We ran DFT-PBEsol on half-Heusler CuMgBi (3 GPa) (remark: without LO-TO splitting) and found that its highest Γ-point phonon frequency is 213 cm^-1.
We ran PET-MAD-S 1.6 (machine-learned potential) on ordered GaAs0.8Sb0.2 (I-4m2) (remark: without LO-TO splitting) and found that its highest Γ-point phonon frequency is 273 cm^-1.
When LaInSe2 (R-3m) is calculated with PET-OMat-S (machine-learned potential) (remark: without LO-TO splitting), the highest Γ-point phonon frequency is 149 cm^-1.
When Mg2CuZnO4 (Pmm2) is calculated with rVV10 (remark: without LO-TO splitting), the highest Γ-point phonon frequency is 677 cm^-1.